AgScS₂ in P-3m1, No. 164, silver on the scandium site
functional: HSE06
remark: further charges may be stable
E(-/2-) - E_VBM: 0.65 eV
E_CBM - E(-/2-): 1.28 eV

Cu6As4S9 in P1, interstitial As, in the growth that favours it most
functional: r²SCAN with HSE06 band edges
remark: further charges may be stable
formation energy (EF = Eg/2): 1.60 eV

CdZn3Se4 in P-43m, self-trapped electron
functional: r2SCAN
remark: no self-trapped carrier was found
EST: 0.00 eV

K₂AgSb in Cmcm, No. 63, tellurium replacing antimony, at the defect's most favorable μ limit
functional: r²SCAN+rVV10 with HSE06 band edges
formation energy (EF = Eg/2): 0.91 eV

PrRh₂Ge₂ (001) in I4/mmm, No. 139, outermost layer a half layer of Pr, subsurface Ge
functional: r2SCAN
tensile surface stress τ averaged over in-plane directions: 0.7 N/m

stannite Cu₂CdSiTe₄ (110) in I-42m, No. 121, outermost layer CdSiTe₂, subsurface Te, from the bulk band edges
functional: r²SCAN+rVV10
ionisation energy: 5.00 eV

orthorhombic PbZrO₃ (010), outermost layer a half layer of O, subsurface O, from the bulk band edges
functional: r2SCAN
EA: 2.60 eV

scheelite-type CaMoO₄ (112), outermost layer O, subsurface O
functional: r2SCAN
energy of occupied surface states above the valence band maximum: 0.18 eV
tensile surface stress τ averaged over in-plane directions: 0.6 N/m

KNa2YSi6O15 in Imma, K vacancy
functional: r²SCAN with HSE06 band edges
remark: further charges may be stable
zero-phonon energy for electron capture at a centre of charge 0: 4.88 eV
relaxation energy for electron capture in charge state 0: 1.55 eV
mean phonon energy of the q → q − 1 electron-capture transition with q = 0: 79 meV
lower-bound Huang-Rhys factor for capture of an electron by the defect with charge 0: 19.5
classical barrier for nonradiative electron capture in the 0 charge state: 1.80 eV
PL peak position for radiative electron capture by the 0 charge state: 3.34 eV

TeO3 in R-3c, Te vacancy, in equilibrium with the phases into which the crystal would decompose
functional: r²SCAN with HSE06 band edges
formation energy (EF = Eg/2): 6.52 eV

MgAgAs-type ErPtSb (100), outermost layer Pt, subsurface ErSb and, on the other side, outermost layer ErSb, subsurface Pt
functional: r2SCAN
average surface energy of the two slab faces: 1.35 J/m^2
mean tensile surface stress averaged over in-plane directions: 0.1 N/m

Y₄Ga₂O₉ in P2₁/c, No. 14, oxygen self-interstitial
functional: r²SCAN with HSE06 band edges
zero-phonon energy for electron capture at a centre of charge +1: 4.45 eV
relaxation energy for electron capture in charge state +1: 1.34 eV
mean phonon energy of the q → q − 1 electron-capture transition with q = +1: 78 meV
lower-bound Huang-Rhys factor for capture of an electron by the defect with charge +1: 17.3
classical barrier for nonradiative electron capture in the +1 charge state: 1.79 eV
PL peak position for radiative electron capture by the +1 charge state: 3.10 eV

rutile SnO₂, chromium replacing tin
functional: r²SCAN with HSE06 band edges
free-to-bound emission linewidth at 300 K (electron capture in charge state +1): 0.58 eV

Ba₂LaSbO₆ in R-3, No. 148
functional: r²SCAN with HSE06 band edges
p-type doping limit above the VBM: 1.12 eV
n-type doping limit below the CBM: 1.80 eV

MgZnF₄ in C2/m, No. 12
functional: HSE06
calculated monolayer band gap: 7.95 eV

LaScC (013) in Pmmn, No. 59, outermost layer La, subsurface Sc and C
functional: r²SCAN+rVV10
tensile surface stress τ averaged over in-plane directions: 0.3 N/m